When Sn7Pb6Si in R3m, rhombohedral is calculated with LAK, the calculated VBM–CBM gap is 0.00 eV.

When Mg2LiAlTe4 in I-42m, tetragonal is calculated with GW (G0W0@r²SCAN), the calculated VBM–CBM gap is 3.87 eV.

When BaZnO2 in P3_121, trigonal (-0.8% biaxial strain parallel to (10-10)) is calculated with HSE06 hybrid DFT, the calculated VBM–CBM gap is 4.01 eV.

We ran HSE06 hybrid DFT on MgMnRu2 in R-3m, rhombohedral (+3% biaxial strain parallel to (0001)) and found that its calculated VBM–CBM gap is 0.00 eV.

When Nb2N in I4_1/amd, tetragonal (in the unit cell of Mo2N) is calculated with r2SCAN meta-GGA, the calculated VBM–CBM gap is 0.00 eV. Experimentally, unstrained Nb2N (hexagonal, P63/mmc) has a band gap of 0 eV (a metal, no gap).

We ran DFT (PBEsol) on Ba2CdSe2F2 in P-4m2, tetragonal and found that its calculated VBM–CBM gap is 1.89 eV.

We ran HSE12s on RuAuCd2In2 in P4/mmm, tetragonal and found that its calculated VBM–CBM gap is 0.00 eV.

When SnPAs2 in R3m, rhombohedral is calculated with HSE06 hybrid DFT, the calculated VBM–CBM gap is 0.00 eV.

We ran HSE06 hybrid DFT on Be2Hg3Se2Te3 in R3m, rhombohedral and found that its calculated VBM–CBM gap is 0.45 eV.

When LiNbRhAl in F-43m, cubic is calculated with r²SCAN0, the calculated VBM–CBM gap is 1.38 eV.

When UVC2 in Pnma, orthorhombic ([001] axis strained by +2.25%, remaining dimensions unchanged) is calculated with HSE06 hybrid DFT, the calculated VBM–CBM gap is 0.00 eV.

We ran TM on AlAsSe in P2_1/m, monoclinic and found that its calculated VBM–CBM gap is 1.10 eV.

We ran TPSS on δ-WN in P-6m2 (+4.5% uniaxial strain along [0001]) and found that its calculated VBM–CBM gap is 0.00 eV.

We ran DFT (PBEsol) on Sr2CaMgCl8 in Pmmm, orthorhombic and found that its calculated VBM–CBM gap is 4.48 eV.

We ran HSE06+D3 on C7H4Cl2O in P21 (+1.5% biaxial strain in the (001) plane) and found that its calculated VBM–CBM gap is 3.84 eV.

We ran HSEsol on BaSrPt2Pb6 in Amm2, orthorhombic (in the unit cell of BaSrPt2Sn6) and found that its calculated VBM–CBM gap is 0.00 eV.